crystal & space group & case & theory & remark & result \\
\hline
2H-tungsten(IV) selenide & - & Mo$_\text{W}$-P$_\text{Se}$ pair, 2H polytype, at the measured lattice, charge -1, Cs symmetry, local vibrational mode: the 4th highest of 4, mostly of atoms other than the defect's P & r²SCAN & may lie within the host's longitudinal optical band & kinetic energy distribution (KED) fraction for one molybdenum atom 2.44 Å from the defect's phosphorus 0.42; modal KE fraction (nearby Se, higher value of 2) 0.13; fractional contribution of the defect's phosphorus atom to the kinetic energy of the mode 0.06; modal KE fraction (nearby Se, lower value of 2) 0.06 \\
gaseous B(NMe2)2 & - & name: bis(dimethylamido)boron & G0W0@ωB97X-D3(BJ)//ωB97X-D3(BJ) & not checked against measurements & binding energy of occupied level 13, counted from the highest, with levels of like energy grouped 17.2 eV; binding energy of occupied level 14, counted from the highest, with levels of like energy grouped 20.5 eV; binding energy of occupied level 15, counted from the highest, with levels of like energy grouped 21.2 eV; binding energy of occupied level 16, counted from the highest, with levels of like energy grouped 21.3 eV; binding energy of occupied level 17, counted from the highest, with levels of like energy grouped 23.0 eV; binding energy of occupied level 18, counted from the highest, with levels of like energy grouped 27.8 eV \\
hexagonal zirconium boride & No. 191 & Ga$_\text{i}$ & RPBE on r2SCAN geometries & not checked against measurements; may not be converged with the cell's size; it pushes an atom of B off its site & dissolution energy of Ga, referenced to bulk Ga 7.82 eV \\
otherwise clean AlN(10-10) & - & reaction GaCl3(g) + NH2* → NH(GaCl2)* + HCl(g) (exchange with a surface group; the two bonds swap partners) at a surface Al atom, a neighbouring N bears H, 1.23 nm² cell & RPBE//r2SCAN+rVV10 & not checked against measurements; the reference surface relaxed to a lower form; the surface rearranged as it relaxed & precursor-state adsorption energy before reaction (negative = bound) -2.32 eV; reaction energy from separated reactants to separated products -0.37 eV \\
short-circuited Mo(110)/HfO$_2$(001)/Mo(110) capacitor with a polar Pca2_1 film & - & 8 cation planes thick, bcc Mo strained to fit the film, abrupt single-domain model, polarization counted from cubic fluorite, with 1/2 O removed and 1/2 N added for each outermost cation at its top interface, at the top electrode & RPBE on r2SCAN+rVV10 geometries & the same calculation in r2SCAN+rVV10 missed its lab check; includes any change in the interface's bonding & switching-induced shift of the electron injection barrier (P away from minus toward the electrode) 0.52 eV \\
α-aluminum(III) oxide & - & Ge$_\text{Al}$-Hf$_\text{Al}$ pair, charge -1, spin 1/2, about C3 symmetry, nucleus: O with 3 Al at 1.81 to 1.91 Å and 1 Ge at 2.01 Å, 2.01 Å from the atom with the most spin, mean of 3 alike & PBEsol on HSE06 geometries & - & isotropic hyperfine interaction with the oxygen-17 nucleus -41.9 MHz; anisotropic part b of the ¹⁷O hyperfine interaction (A∥ = a$_{iso}$ + 2b) -9.06 MHz; ¹⁷O quadrupolar coupling constant C$_Q$ -1.79 MHz; net spin within the atom's Voronoi cell 0.062 electrons \\
thermal ALD of Ru on Ru(10-11) from Ru(dmpd)2, then O2 & - & doses: 10 Pa for 2 s then 100 Pa for 10 s, with 5 s purges, dmpd: 2,4-dimethylpentadienyl & a mean-field microkinetic model on r2SCAN+rVV10//rev-vdW-DF2 (worse than guessing on published processes) & this model missed its lab check; the model has no sink for the precursor's carbon, so any that stays limits growth; no sign that the precursor is stable; saturation is unsure, as dense layers rebuild the surface & upper edge of the ALD window within the scanned range of 50 to 400 °C 400 °C \\
(Al, F) co-substituted perovskite SrZrO$_3$ (1 Al on Zr sites and 1 F on O sites per 8 formula units) & - & lowest-energy configuration found, zero stress, space group P1, pseudocubic axes with a ≤ b ≤ c & PBEsol & not checked against measurements; the cell is polar, so this may be a frozen ferroelectric's response; includes local shifts around the defects & formal-charge ionic polarization 2.8 μC/cm² \\
hexagonal Ti$_2$AlN & No. 194 & migration of the boron interstitial & RPBE on rescaled r2SCAN geometries & not checked against measurements & activation energy for migration in the (001) plane neglecting zero-point energy 0.95 eV; activation energy for migration in the (001) plane including r2SCAN zero-point energy 0.94 eV \\
ordered Hf$_{0.5}$Zr$_{0.5}$O$_2$ & No. 65 & Rh$_\text{Hf}$ & G0W0@r2SCAN + r2SCAN relaxation energies & less sure for a partly filled d or f shell; the host's gap may be too narrow; not converged with the cell's size; not checked against measurements & acceptor level (−1/0) above E$_v$ 1.95 eV; double acceptor level (−2/−1) above E$_v$ 4.14 eV \\
indium gallium oxide (amorphous, 1 In per 2 Ga) & - & Ga atom (bonded to 5 O; 3.93 Å from the defect) at an O vacancy holding one H (charge -1; as H on metal; the missing O was bonded to 1 In and 2 Ga; nearest metals Ga at 1.6 Å, In at 1.7 Å, Ga at 2.1 Å, Ga at 3.2 Å and Ga at 3.8 Å) & HSE06 on r2SCAN geometries & such values missed their lab check; a learned potential made the glass; metals trap two of the electrons, and in HSE06 such forms are almost never as stable as charge +1 & ⁷¹Ga quadrupole coupling C_Q (eQV_zz/h) -23.9 MHz \\
gas-phase reaction MoO$_2$I$_2$ + HN(CH$_3$)$_2$ → MoO$_2$(N(CH$_3$)$_2$)I + HI & - & - & ωB97M-V//ωB97X-D3(BJ) & this method missed its lab check on transition metals' reaction enthalpies & H(products) − H(reactants) at 298 K 4.2 kJ mol⁻¹; Gibbs free energy of reaction at 100 °C and 1 bar 10.9 kJ mol⁻¹; Gibbs free energy of reaction at 200 °C and 1 bar 12.8 kJ mol⁻¹; Gibbs free energy of reaction at 300 °C and 1 bar 14.5 kJ mol⁻¹; Gibbs free energy of reaction at 400 °C and 1 bar 16.1 kJ mol⁻¹ \\
the reaction CoH(PF3)4* → CoH(PF3)3* + PF3* on Co/Si-terminated CoSi2(110) & - & - & RPBE//rev-vdW-DF2 & - & apparent activation energy relative to the gas-phase reactant 2.01 eV \\
clean TiN(100) & - & Ge atom (bonded to 4 Cl) of intact adsorbed GeCl4, at a coverage of 0.86/nm² & PBEsol ΔSCF on r2SCAN+rVV10 geometries & its lab check passed, but had no case like this; partly dissociated, with a bond stretched by over 18%; a 3p hole stands in for the 3d one & E$_B$(Ge 3d5/2) (E$_F$ = 0, calibrated to one experimental line) 30.74 eV \\
amorphous InGaZnO$_4$ quenched at 270 K/ps & - & In atom (neighbours O at 2.07, 2.13, 2.16, 2.21, 2.33 and 2.34 Å; nearest metal In at 3.03 Å; 5.02 Å from the defect) at an O vacancy holding one H (charge 0; as H on metal; the missing O was bonded to 1 In, 1 Ga and 2 Zn; nearest metals Ga at 1.8 Å, Zn at 1.9 Å, Zn at 2.2 Å, In at 2.4 Å and Zn at 3.4 Å) & LAK on r2SCAN geometries & a learned potential made the glass; it may ionize in a larger cell; this form is never the stable one in HSE06 & s-orbital spin population in the atom's PAW sphere 0.002 electrons; α minus β p-electron population in the atom's PAW sphere 0.000 electrons; d-projected spin population within the atomic PAW sphere 0.000 electrons \\
product complex of the gas-phase silylation Sc(Me-amd)3 + SiH4 → Sc(Me-amd)2(SiH3) + HMe-amd & - & singlet; HMe-amd: N,N'-dimethylacetamidine, Me-amd: N,N'-dimethylacetamidinate & ωB97M-V//ωB97X-D3(BJ) & not checked against measurements & H − H(separated reactants) at 298 K 61.4 kJ mol⁻¹ \\
a-InGaZnO (In:Ga:Zn = 1:2:1) & - & O atom (bonded to 1 In, 1 Ga and 1 Zn; 2.90 Å from the defect) at an O vacancy (charge 0; the missing O was bonded to 1 In and 2 Ga; nearest metals Ga at 1.5 Å, Ga at 1.6 Å, In at 2.3 Å, Zn at 2.9 Å and Zn at 2.9 Å) & r²SCAN & such values missed their lab check; a learned potential made the glass & ¹⁷O quadrupole coupling constant (C_Q) 3.29 MHz; EFG tensor asymmetry 0.15 \\
O adsorbed on clean ZrN(100), coverage 2.4 nm⁻² & - & removal of one surface atom as NO(g), lateral cell area of 0.84 nm² & RPBE//r2SCAN+rVV10 & not checked against measurements; a rebuilt layer, which a real surface needn't reach; an upper bound & lowest-energy removal cost among the sites examined, any ligands taken off the surface 5.22 eV \\
indium gallium oxide (amorphous, 1 In per 1 Ga) & - & In atom (with a share of the trapped electrons; neighbours O at 2.05, 2.10 and 2.13 Å; nearest metal In at 2.75 Å; 1.56 Å from the defect) at an O vacancy with one H 2.5 Å away (charge -1; as H on metal; the missing O was bonded to 3 In; the metals nearest to the vacant site are In at 1.6 Å, In at 1.9 Å, In at 2.2 Å, Ga at 3.2 Å and In at 3.5 Å) & r²SCAN & a learned potential made the glass; metals trap two of the electrons, and in HSE06 such forms are almost never as stable as charge +1 & defect-induced increase in the s-electron population of the atom's sphere 0.15 \\
rutile tin(IV) oxide & - & Hg$_\text{Sn}$, M$_{tot}$ = 2 μ_B at q = 0, M$_{tot}$ = 1 μ_B at q = -1 & HSE06 & - & acceptor level (−1/0) above E$_v$ 1.58 eV; acceptor level (−1/0) below E$_c$ 1.29 eV \\
Rh(C$_2$H$_4$)$_2$(O2C5H7) adsorbed on Zn-precovered Rh(111) at 15.9 Zn nm⁻² & - & 1.57 nm² cell, acac: acetylacetonate & rev-vdW-DF2 & - & net QTAIM charge on the adsorbate -0.08 e; work function shift upon adsorption -0.44 eV; wavenumber of the stiffest harmonic adsorbate mode 3110 cm-1 \\
solid Hf(C12H24N3)2Cl2 (C12H24N3 has SMILES CC(C)N=C([N-]C(C)C)N1CCCCC1) & - & molecular solid, space group: P$\bar{1}$, formula units per primitive cell: 2, packing: hypothetical, from the Ti analog & rev-vdW-DF2 & - & mean Hf–Cl bond distance 2.436 Å; mean Hf–N bond distance 2.199 Å; shortest intermolecular d(H···H) 2.09 Å; smallest intermolecular Cl–H separation 2.71 Å; smallest intermolecular C–H separation 2.77 Å \\
short-circuited Ir(111)/Hf$_{0.5}$Zr$_{0.5}$O$_2$(111)/Ir(111) capacitor with the film in the ferroelectric Pca2_1 phase & - & 6 cation planes thick, ordered alloy, fcc Ir strained to fit the film, abrupt single-domain model, polarization counted from cubic fluorite, with 1/2 N added for each outermost cation at its top interface & RPBE on r2SCAN+rVV10 geometries & not checked against measurements & shift in the average of the top and bottom electron barriers on switching the polarization from down to up -0.32 eV; net energy change on reversing the polarization from down to up 0.07 J m-2 \\
cubic indium monoarsenide & No. 216 & H$_\text{As}$, charge-neutral defect, H relaxed from the lattice site to an interstitial-like position next to a vacancy & PBEsol & from a small supercell, whose images affect the defect strongly; the host's gap nearly or wholly closes in this functional; rough, as a distortion around the defect is nearly unstable & on-site force constant of H along the softest direction 0.9 eV/Å²; H self-force constant in the principal direction of intermediate stiffness 1.2 eV/Å²; on-site force constant of H along the stiffest direction 3.4 eV/Å² \\
a-SiO$_2$ slab with a surface OH concentration of 4.1 per nm² & - & reaction O-H* + O-BH2* → (O)2BH* + H2 (later ligand exchange; following O-H* + BH3 → O-BH2* + H2; the grafted B is bonded to one O and one OH of the surface), periodic cell with a 1.45 nm² cross section & HSE06-D3(BJ)//r2SCAN+rVV10 & r2SCAN+rVV10 missed its lab check on barriers; one patch of a glass that a learned potential made & activation energy 1.05 eV; reverse activation barrier E$_a$,r with respect to the adsorbed products 1.97 eV \\
gallium zinc oxide (amorphous, 2 Ga per 1 Zn) & - & O atom (bonded to 1 Ga and 2 Zn; 2.75 Å from the defect) at interstitial H (charge -1; as H on metal; nearest metals Ga at 1.6 Å, Ga at 2.7 Å, Zn at 3.0 Å, Zn at 3.0 Å and Ga at 3.1 Å) & r²SCAN & not checked against measurements; a learned potential made the glass; usually not the lowest form at this charge; without the cell's charged background, about 0.2 eV higher per unit of positive charge; with the core hole its sign may differ & initial-state O 1s core-level shift (CLS) from the mean O binding energy in the defect-free film -0.32 eV; initial-state O 1s core-level binding energy shift relative to the same atom in the defect-free structure -0.15 eV \\
the reaction CO* → C* + O* on Co/Si-terminated CoSi(100) precovered with 3.4 CO per nm² & - & 1.17 nm² cell & harmonic transition-state theory on r2SCAN+rVV10//rev-vdW-DF2 & the same calculation in rev-vdW-DF2 missed its lab check on clean surfaces' barriers; the energy of spin polarization is rev-vdW-DF2's; the slab's lower magnetic state isn't used & log10 k$_{fwd}$ (s⁻¹) at 200 °C -16.9; log10 k$_{fwd}$ (s⁻¹) at 300 °C -11.9; log10 k$_{fwd}$ (s⁻¹) at 400 °C -8.3; log10(reaction probability per collision from the gas) at 300 °C, site blocking by the layer ignored -8.2 \\
clean InP(110) & - & etch step *InBr + Br2(g) → *InBr-Br + Br (on 1 P), where Br is shared with In (Br2 splitting its Br-Br bond; once the site has reacted with 1 Br2), lateral cell area of 1.47 nm² & HSE06-D3(BJ)//r2SCAN+rVV10 & not checked against measurements; a higher saddle may lie on the way; a lower path may exist; the saddle covers only a later part of the step; the saddle covers only part of the step & reverse reaction barrier 0.00 eV \\
InF3(01-12) & - & ligand transfer F* + SiBr4 → Br* + SiFBr3, which hands Br to a top In atom (originally bonded to 6 F), 1.17 nm² cell & transition-state theory on r2SCAN+rVV10 & this method missed its lab check on barriers & log10(rate/s⁻¹) per free site, from the gas at 1 Torr and 150 °C 2.5; log10(rate/s⁻¹) per free site, from the gas at 1 Torr and 250 °C 2.1; log10(rate/s⁻¹) per free site, from the gas at 1 Torr and 350 °C 1.9; log10 of the unimolecular rate constant in s⁻¹ at 150 °C, adsorbed state to transition state 9.1; log10 of the unimolecular rate constant in s⁻¹ at 250 °C, adsorbed state to transition state 9.7; log10 of the unimolecular rate constant in s⁻¹ at 350 °C, adsorbed state to transition state 10.2 \\
second transition state in the aqueous cleavage of the Si-N bond of Si(OPO(OH)2)(OH)2-NHSiH3 (a cluster model of nitride in phosphoric acid) by H2F3⁻ & - & 3 further explicit waters, etchant at 1 mol/L, associative path; at this point: Si-N breaks & B3LYP-D4/C-PCM & - & Si–N(leaving group) distance 2.925 Å; magnitude of the imaginary frequency ν‡ 31 cm-1 \\
Si2N2O & Cmc21 & Al on Si's site next to Al on Si's site, charge 0, spin 1, about C1 symmetry, nucleus: Si with 1 O at 1.61 Å and 3 N at 1.67 to 1.77 Å, 3.38 Å from the atom with the most spin & HSE06 & - & net spin within the atom's Voronoi cell -0.009 electrons; s-orbital spin population in the atom's PAW sphere -0.003 electrons; net p-electron spin within the atom's projector augmented-wave sphere -0.010 electrons \\
amorphous In-Ga-Zn oxide (In:Ga:Zn = 3:1:1) & - & O atom (bonded to 3 In and 1 Zn; 3.12 Å from the defect) (the higher in coupling of 2 such) at an O vacancy holding one H (charge -1; as H on metal; the missing O was bonded to 2 In and 2 Zn; nearest metals Zn at 1.8 Å, Zn at 1.9 Å, In at 2.1 Å, In at 2.6 Å and Zn at 3.7 Å) & r²SCAN & such values missed their lab check; a learned potential made the glass; it may ionize in a larger cell; metals trap two of the electrons, and in HSE06 such forms are almost never as stable as charge +1 & ¹⁷O quadrupole coupling constant (C_Q) 1.67 MHz; EFG tensor asymmetry 0.88 \\